Computed values

WSi2, step along [1-11] on the (110) surface, C11b structure, unreconstructed, one layer high, from the vicinal (2 1 -1) surface with terraces 5.9 Å wide, second lowest-energy edge termination in PBEsol at midway chemical potentials, whose least coordinated atom is Si with 5 neighbours, with 1 more Si atom per period than the crystal and its terraces would have; r2SCAN+rVV10 on rescaled PBEsol geometries (remark: this method missed its lab check); ledge energy per edge period with μ at the mean of its pure-element bounds 604 meV; step formation energy β per unit length (chemical potentials halfway between the elemental limits) 134.0 meV/Å; step energy per repeat unit under W-rich conditions (Δμ_W = 0 relative to elemental W) 851 meV; step energy per repeat unit under Si-rich conditions (Δμ_Si = 0 relative to elemental Si) 358 meV
SiO2/Si(111), O atom (bonded to 1 H at 0.96 Å and 1 Si at 1.62 Å with an angle of 118°; 4.5 Å into the amorphous SiO2 from the interface) in a stack; r2SCAN ΔSCF on HSE06 geometries (remark: atoms' shifts narrowly missed their lab check; one small model of the interface); O 1s CLS vs. mean BE inside a-SiO2 0.42 eV
Si–C scission (cluster: Si(CH3)2(OH)-CH3, model for: low-k OSG, etchant: aq. HF2⁻), 3 further explicit waters, etchant at 1 mol/L, an alternative to the lowest path found, dissociative path; r2SCAN-D4/SMD//B3LYP-D4 (remark: this method missed its lab check; rough, as a constrained structure stands in for a saddle); Δ‡G at 25 °C (greatest increase from the reactants or any preceding local minimum) 158.4 kJ mol⁻¹
InGaZnO4 quenched into the amorphous state at 270 K ps⁻¹, O atom (bonded to 1 In, 1 Ga and 1 Zn; 3.82 Å from the defect) at interstitial H (charge +1; as a hydroxyl; nearest metals Zn at 2.4 Å, In at 2.6 Å, Ga at 2.6 Å, In at 2.8 Å and In at 2.9 Å); LAK on r2SCAN geometries (remark: such values missed their lab check; a learned potential made the glass); ¹⁷O quadrupole coupling constant (C_Q) -4.96 MHz
amorphous SiO2 with 4.1 OH per nm², reaction O-[C3H9Si]* + HfCp(NMe2)3 → O-Hf(C5H5)(NMe2)2* + [C3H9Si]NMe2 (HfCp(NMe2)3 = (cyclopentadienyl)tris(dimethylamido)hafnium) at a full inhibitor layer of (dimethylamino)trimethylsilane (bound by SiMe3(NMe2) + H* → SiC3H9* + C2H7N; 2.8 per nm²), less one molecule per cell,, 1.45 nm² cell; optB88-vdW//r2SCAN+rVV10 (remark: not checked against measurements; one patch of a glass that a learned potential made; the slab has a lower form); apparent activation energy relative to the separated reactants 1.65 eV; surface reaction barrier starting from the adsorbed state 2.68 eV; energy change of reaction from isolated reactants to adsorbed products 0.59 eV; energy of the separated products relative to the separated reactants -0.27 eV
2×1-reconstructed clean Si(001), reaction AsH3(g) → AsH2* + H* (dissociative adsorption; AsH2 goes to the Si atom and H to the Sb atom) at the two atoms of one dimer (bare Si and bare Sb), surface supercell of 2.36 nm²; RPBE//r2SCAN+rVV10 (remark: not checked against measurements; the adsorbed state is at another site); E_ads before reaction (negative = bound) -0.35 eV
gaseous HfCl(OEt)⁻, doublet, anion of: chloro(ethoxo)hafnium; ωB97X-D3(BJ); charge on the Hf atom from Hirshfeld population analysis (HPA) -0.21 e; charge on the Cl atom from Hirshfeld population analysis (HPA) -0.41 e; Hirshfeld charge on the ethoxy ligand -0.38 e; Hirshfeld Nα − Nβ for the Hf atom 0.99; Hirshfeld Nα − Nβ for the Cl atom 0.01; sum of Hirshfeld atomic spin populations over the ethoxide ligand 0.01
4H-SiC [P63mc], Cr on Si's site, 4H polytype, charge -1, spin 3/2, on the quasi-cubic site of Si, about Cs symmetry, nucleus: Cr with 4 C at 2.00 to 2.03 Å, part of the defect and with the most spin; PBEsol on HSE06 geometries (remark: transition-metal guests' couplings missed their lab check; the orbital term is left out, and may be large); isotropic ⁵³Cr hyperfine coupling constant 14.8 MHz; anisotropic hyperfine constant b of ⁵³Cr (A∥ = a + 2b) -3.49 MHz
an isolated pair of neutral P and Cr atoms, lowest electronic state found; scalar-relativistic r2SCAN; ΔE from the lowest to the next-lowest electronic configuration found at R = 1 Å 0.20 eV; ΔE from the lowest to the next-lowest electronic configuration found at R = 1.1 Å 0.04 eV; ΔE from the lowest to the next-lowest electronic configuration found at R = 1.2 Å 0.01 eV; ΔE from the lowest to the next-lowest electronic configuration found at R = 1.3 Å 0.24 eV; ΔE from the lowest to the next-lowest electronic configuration found at R = 1.4 Å 0.86 eV
beta-gallium sesquioxide [C2/m], In–H complex (In_Ga–H_i), charge +1, at a 6-fold site of Ga, C1 symmetry, atom: the defect's H, with 1 O as neighbours; DFT-r2SCAN; H···A distance (A = nearest acceptor faced by O–H, here O) 1.74 angstrom; donor–acceptor distance d(O···O) for the closest acceptor faced by O–H 2.71 angstrom; θ(O-H...O) to the closest acceptor in front of the O-H bond 164 °
(0001)-oriented wurtzite Al0.67Sc0.33N between shorted (110)-oriented molybdenum electrodes, 6 cation planes thick, ordered alloy with zigzag chains of the rarer cation, bcc Mo strained to fit the film, abrupt single-domain model, planes counted from the interface that the polarization points away from; r2SCAN+rVV10 (remark: not checked against measurements); DOS at the Fermi level in cation layer 1 0.042 per eV per cation; DOS at the Fermi level in cation layer 2 0.0043 per eV per cation; DOS at the Fermi level in cation layer 3 0.00081 per eV per cation; DOS at the Fermi level in cation layer 4 0.0014 per eV per cation; DOS at the Fermi level in cation layer 5 0.012 per eV per cation; DOS at the Fermi level in cation layer 6 0.056 per eV per cation
In-Ga-O in the amorphous phase (In:Ga at. ratio 3:1), In atom (bonded to 5 O; 3.67 Å from the defect) at an O vacancy (charge +2; the missing O was bonded to 4 In; nearest metals In at 2.0 Å, In at 2.2 Å, In at 2.3 Å, In at 3.0 Å and Ga at 3.2 Å); DFT-r2SCAN (remark: such values missed their lab check, which had only other elements; a learned potential made the glass); ¹¹⁵In quadrupole coupling C_Q (eQV_zz/h) -180 MHz; asymmetry parameter η of the electric field gradient tensor 0.54
TS of the protolysis MoCl4(g) + (CH3)3CNH2(g) → Mo((CH3)3CNH)Cl3(g) + HCl(g), triplet channel; ωB97X-D3(BJ); forming H–Cl bond length 1.36 angstrom; H–Cl Mayer bond order (forming bond) 0.78
a free-standing (011) film of 8 cation layers cut from polar orthorhombic (Pca21) Hf0.5Zr0.5O2, polar axis c, Hf and Zr in alternate planes, 1×2 cell, with 1 × (OH⁻ added on the positive face and H⁺ added on the negative face) per 75 Å² cell; one-shot HSE06 on r2SCAN+rVV10 orbitals and geometries (remark: not checked against measurements; sensitive to the arrangement of H; the k-mesh can miss a band edge); ionisation energy EI on the P+ side 6.74 eV; E_vac − E_VBM at the negative polar surface 7.37 eV; Eea (positively polarised face) 1.98 eV; P− surface electron affinity 2.62 eV; theoretical VBM–CBM gap (counting any surface states) 4.76 eV
clean (2 × 1) Si(001) surface, band of the symmetric Si-H stretch of SiH3 bonded to Si (one mode per cell) at the reacting site after the step SiH4(g) → SiH3* + H* (at the two atoms of one dimer (bare Si and bare Si)), simulation cell of 2.4 nm²; r2SCAN+rVV10 (remark: not checked against measurements; this method's intensities are noisy on Si and Ge, and weak ones by twofold or more; the product may have lower forms); per-cell infrared absorption intensity for light polarized normal to the surface 13 km/mol
CHC(C)NCHC adsorbed on the Ni (111) facet; r2SCAN+rVV10//rev-vdW-DF2 (remark: the same calculation in rev-vdW-DF2 missed its lab check); formation energy taking CH4(g), NH3(g) and H2(g) as reference states 8.66 eV
gaseous Rh(EtCp)⁻, quartet, anion of: (ethylcyclopentadienyl)rhodium; ωB97M-V//ωB97X-D3(BJ) (remark: the doublet is spin-contaminated, so the true gap may differ much); doublet-state electronic energy with respect to the quartet state 0.25 eV
CH3C(CH3)NH adsorbed on the Mo (111) facet; detailed balance with unit sticking on rev-vdW-DF2 (remark: this method missed its lab check on binding energies); log10 of the desorption rate constant in s⁻¹ at 200 °C -4.1; log10 of the desorption rate constant in s⁻¹ at 300 °C -0.2; log10 of the desorption rate constant in s⁻¹ at 400 °C 2.5
gas-phase reaction SiH3CH3 → CH4 + SiH2; ωB97M(2)//PBE0-D3(BJ) (remark: not checked against measurements); ΔH_rxn at 298 K 222.6 kJ mol⁻¹
zinc monoxide (ZnO), Cu–In complex (Cu_Zn–In_Zn), charge 0, atom: In with 4 O at 2.03 to 2.12 Å, part of the defect; PBEsol ΔSCF on r2SCAN geometries (remark: such values missed their lab check, which had only other elements); In 3d core-level binding energy shift relative to substitutional In on the Zn site in charge state +1 -0.61 eV
silicon at the coincidence interface joining Cu(111) to bcc Ta(110), area per solute 0.78 nm², surface cell ratio 14:10, relative rotation 10.2°, residual Ta strain 3.1% / -2.7%; DFT-PBEsol (remark: the same calculation in r2SCAN missed its lab check; an idealized interface, with no sites tried inside the Ta; the conductor would break within itself first); Δ(2γ_int) per solute atom in the Rice-Wang model, solute on the Cu fracture surface (negative = embrittling) -0.04 eV
rutile TiO2 with 1 Si for Ti in 8 formula units, (101) film clamped to the lattice of RuO2, space group P-1; DFT (LDA) (remark: not checked against measurements); theoretical VBM–CBM gap 1.84 eV
aqueous-phase scission of the silicon–oxygen bond in Si(OH)2F-OSiH3 (a molecular model for SiO2) by H3PO4, 3 extra explicit H2O, [etchant] = 1 M, associative alternative to the lowest pathway found; r2SCAN-D4/SMD//B3LYP-D4 (remark: this method missed its lab check); Δ‡G at 25 °C (greatest increase from the reactants or any preceding local minimum) 61.6 kJ mol⁻¹
amorphous In-Ga-Zn oxide (In:Ga:Zn = 10:1:1), O atom (of a hydroxyl; neighbours In at 2.17 Å (which has 5 O), In at 2.20 Å (6 O), In at 2.31 Å (6 O); H at 0.971 Å; 0.97 Å from the defect) at interstitial H (charge -1; as a hydroxyl; nearest metals In at 2.5 Å, In at 2.6 Å, In at 2.8 Å, In at 2.8 Å and Zn at 3.4 Å); HSE06 on r2SCAN geometries (remark: such values missed their lab check; a learned potential made the glass; it may ionize in a larger cell; metals trap two of the electrons, and in HSE06 such forms are almost never as stable as charge +1); ¹⁷O quadrupole coupling constant (C_Q) -6.52 MHz; asymmetry parameter η of the electric field gradient tensor 0.16
H-elimination step cyclo[CH(O)CHCH2CHCHCH]* → cyclo[CH(O)CHCHCHCHCH]* + H* on an Ir(111) slab; r2SCAN+rVV10//rev-vdW-DF2 (remark: the same calculation in rev-vdW-DF2 missed its lab check); forward activation barrier from the adsorbed reactant 0.66 eV
zinc-blende Si0.5Ge0.5, interstitial F (F_i), an ordered alloy, charge 0, spin 1/2, about Cs symmetry, nucleus: Si with 4 Ge at 2.38 to 2.40 Å, 5.51 Å from the atom with the most spin, mean of 2 alike; DFT-HSE06 (remark: this charge is never the stable one; the isotropic part lacks core polarization); smallest-magnitude principal value of the ²⁹Si hyperfine tensor -30.3 MHz; middle principal silicon-29 HFC value by magnitude -30.5 MHz; ²⁹Si principal hyperfine coupling constant of largest magnitude -37.6 MHz
dissociative electron attachment to gas-phase CF3CH2CHF2 yielding H⁻ and CHF2CHCF3, parent molecule: 1,1,1,3,3-pentafluoropropane; B2GP-PLYP-D3(BJ)//ωB97X-D3(BJ) (remark: not checked against measurements); thermochemical threshold Eth(0 K) 3.86 eV
Si(OH)2F-OSi(OH)3 + 2 HF reaction (aqueous, Si-O cleavage, SiO2 cluster model), microsolvated by 3 additional H2O, c(preassociated etchant) = 1 mol/L, associative path; LC-ωPBE-D3(BJ)/SMD//B3LYP-D4 (remark: this method missed its lab check; the change with temperature is unreliable); per-bond log10 TST rate (rate in s⁻¹) for 1 M preassociated etchant at T = 80 °C 4.3
bare Ru(0001), N atom (bonded to 2 H and N, and to Ru of the surface; one of 2 alike) of intact adsorbed N2H4, coverage 0.99 per nm²; RPBE ΔSCF on r2SCAN+rVV10 geometries; EB(N 1s) (EF = 0, calibrated to one experimental line) 400.97 eV
aluminium nitride (AlN), H–N complex (H_i–N_i), charge +1, spin 1/2, about C1 symmetry, nucleus: Al with 4 N at 1.84 to 1.93 Å, 2.73 Å from the atom with the most spin; PBEsol on HSE06 geometries (remark: the isotropic part lacks core polarization); ²⁷Al isotropic hyperfine coupling constant 34.6 MHz; b(²⁷Al) = (A∥ − A_iso)/2 5.95 MHz
a-SiCN:H (21 at.% H, Si46N32C26H28), reaction Si-N + HF → Si-F + H-N of one molecule with one Si-N bond, single site selected for low ETS, d(Si–N) = 1.81 Å, attacked Si bonded to 2 N + 2 C, leaving N to 3 Si, ∠Si–N–Si = 95° and 130° from this bond; r2SCAN on r2SCAN+rVV10 geometries (remark: not checked against measurements; the glass is a bond-switching model; this glass's gap and easiest reactions may be those of defects); pre-reactive complex energy relative to the separated reactants (free molecule and empty glass) -0.14 eV
CH2CCH2 adsorbed on Mo/N-terminated β-Mo2N(001); rev-vdW-DF2; vibrational zero-point energy change accompanying adsorption 0.03 eV; net QTAIM charge on the adsorbate -0.96 e; work function change upon adsorption at one adsorbate per 1.08 nm² -0.01 eV; highest-frequency harmonic mode of the adsorbate 3073 1/cm